DFT results

- a free-standing (110) film of 16 cation layers cut from polar orthorhombic (Pca21) Hf0.5Zr0.5O2, polar axis c, Hf and Zr in alternate planes, bare: r2SCAN+rVV10 (remark: this method missed its lab check) expansion (+) or contraction (−) of the 1–2 cation layer spacing relative to bulk (numbering starts at the outermost layer, both faces averaged) -17.3 %, expansion (+) or contraction (−) of the 2–3 cation layer spacing relative to bulk (numbering starts at the outermost layer, both faces averaged) 7.7 %, expansion (+) or contraction (−) of the 3–4 cation layer spacing relative to bulk (numbering starts at the outermost layer, both faces averaged) -4.5 %, expansion (+) or contraction (−) of the 4–5 cation layer spacing relative to bulk (numbering starts at the outermost layer, both faces averaged) 1.7 %, expansion (+) or contraction (−) of the 5–6 cation layer spacing relative to bulk (numbering starts at the outermost layer, both faces averaged) -0.9 %, expansion (+) or contraction (−) of the 6–7 cation layer spacing relative to bulk (numbering starts at the outermost layer, both faces averaged) 0.3 %
- N on O's site in amorphous In-Ga-Zn oxide (In:Ga:Zn = 1:2:1), at an O site originally bonded to Ga at 1.88 Å, Ga at 1.93 Å, Ga at 1.98 Å: DD-PBE0 (remark: a learned potential made the glass; not checked against measurements, and a related check on crystals missed; one site in one model; includes a lasting rearrangement of the glass) (+/-) level's depth below the conduction band minimum 1.41 eV, (+/-) level relative to the valence band maximum 2.33 eV